DFT results

According to DFT (PBEsol), fluorine diffusing interstitially in alpha-titanium (P6_3/mmc, No. 194) (path: the lowest for long-range travel) (remark: it may have changed its form; this method missed its lab check) has a minimum hopping barrier among orientations at ε = -1% under uniaxial stress σ ∥ [100] of 1.334 eV.